gas-phase reaction of MoF₆ with CH₃C(O)OH to form Mo(CH₃C(O)O)F₅ by proton transfer and HF elimination by ωB97X-D3(BJ) -> Mo-F distance (reacting bond in the first reactant) 1.82 Å, Mo-F Mayer bond order (reacting bond in the first reactant) 0.97, Hirshfeld charge on the Mo in the first reactant 1.15 e, H-O distance (reacting bond in the second reactant) 0.97 Å, H-O Mayer bond order (reacting bond in the second reactant) 0.95
the gas-phase silylation MoF6 + Si2Cl6 → Mo(SiCl3)F5 + SiCl3F by ωB97X-D3(BJ) -> Mo-F distance (reacting bond in the first reactant) 1.82 Å, Mo-F Mayer bond order (reacting bond in the first reactant) 0.97, Hirshfeld charge on the Mo in the first reactant 1.15 e, Si-Si distance (reacting bond in the second reactant) 2.31 Å, Si-Si Mayer bond order (reacting bond in the second reactant) 0.90, Hirshfeld charge on the Si at the reaction site in the second reactant 0.24 e
reactant adduct in the vapor-phase protolysis step MoO₂F₂ + H₂O₂ → MoO₂(OOH)F + HF, spin multiplicity 1 by ωB97X-D3(BJ) -> Mo-F distance (bond that the reaction breaks) 1.88 Å, Mo-F Mayer bond order (bond that the reaction breaks) 0.76, H-O distance (bond that the reaction breaks) 0.97 Å, H-O Mayer bond order (bond that the reaction breaks) 0.94, Mo-O distance (bond that the reaction forms) 2.34 Å, Mo-O Mayer bond order (bond that the reaction forms) 0.32